1. tetragonal ScAlSi (I4<sub>1</sub>md, no. 109): r²SCAN density of states within about 0.2 eV of the Fermi level 0.176 states/eV per atom, Drude plasma energy (mean over directions) 1.910 eV, Drude plasma energy (in the basal plane) 1.913 eV, Drude plasma energy (along c) 1.903 eV, resistivity times mean free path, ρλ (mean over directions) 64.63 10⁻¹⁶ Ω m², resistivity times mean free path, ρλ (in the basal plane) 66.61 10⁻¹⁶ Ω m²
2. ScGaAl (P4/nmm): r²SCAN-L theoretical band gap 0.0 eV
3. tetragonal Co<sub>4</sub>PdPt<sub>3</sub> (I4/mmm, no. 139): EAM (force field) elastic Debye temperature 302.0 K
4. La3InCu4O8 (R-3m): PBEsol elastic constant C13 88.51 GPa, elastic constant C33 225.4 GPa, elastic constant C44 12.22 GPa, Poisson's ratio (Hill average) 0.390, longitudinal speed of sound in a polycrystal 5.136 km/s, transverse speed of sound in a polycrystal 2.183 km/s
5. orthorhombic CClN (Pmmn, no. 59), under 6 GPa: rVV10 theoretical band gap 4.5 eV
6. monoclinic ordered KTe<sub>0.5</sub>S<sub>1.5</sub> (Cc, no. 9): PBEsol hole mass (harmonic mean over directions) 3.921 m_e
7. rhombohedral Ni<sub>4</sub>Au (R-3m, no. 166), under 6 GPa: PBEsol lowest optical phonon at the zone centre (negative if imaginary) 61.87 cm⁻¹
8. K2TeBr4I2 (I4/m): mTASK hole mass (harmonic mean over directions) 1.213 m_e